Simulation summary

A Zn atom (bonded to 4 O and 1 H; to 5 O without the defect; 2.21 Å from the defect) at an O vacancy holding one H (charge +1; as H on metal; the missing O was bonded to 2 In and 2 Zn; nearest metals In at 2.0 Å, Zn at 2.2 Å, Zn at 2.2 Å, In at 2.6 Å and Zn at 3.2 Å) in InGaZnO$_{4}$ with an amorphous structure was studied in DFT (r2SCAN) (remark: such values missed their lab check; a learned potential made the glass), where its ⁶⁷Zn C_Q equals 22.4 MHz and its EFG asymmetry parameter η equals 0.16.